DFT results

Q: What does DFT-PBEsol give for Mg2ScNi9 (space group R-3m)?
A: The density of states within about 0.4 eV of the Fermi level is 1.047 states/eV per atom, the spin polarisation near the Fermi level is -11.20 % and the largest spin moment on one atom is 0.157 μB.

Task: estimate the DFT (LDA) result for Ca2PtRhSi2 (space group P21/m).
Answer: density of states within about 0.4 eV of the Fermi level 0.575 states/eV per atom